First-principles data

TeO3 (space group R-3c), at 4 GPa; DFT (r2SCAN) (remark: without LO-TO splitting); highest optical phonon frequency at Γ: 876 cm^-1
MgSc<sub>2</sub>Zn (space group Fm-3m); BLYP; elastic constant C<sub>44</sub>: 48.87 GPa; ν<sub>VRH</sub>: 0.280; polycrystalline P-wave velocity: 5.168 km s⁻¹; aggregate shear-wave velocity V<sub>S</sub>: 2.858 km s⁻¹; Debye temperature Θ<sub>D</sub> from the average sound velocity: 342.2 K